Computed values

MACE-MPA-0 (machine-learned potential) predicts that rhombohedral Al3Rh4Sc (space group R-3m) (remark: without LO-TO splitting) has a highest zone-center phonon of 308 cm⁻¹.
hybrid DFT (HSE06) gives B11 TiAg (space group P4/nmm) a density of states within about 0.2 eV of the Fermi level of 0.243 states/eV per atom.
DFT (r2SCAN) predicts that orthorhombic B6NP5 (space group Pmm2) has a volume of 10.7 Å³ per atom.
SCAN+rVV10 predicts that cubic RuScNaH6 (space group F-43m) (lattice fixed to that of NaLaRuH6) has an electron effective mass of 1.24 electron masses.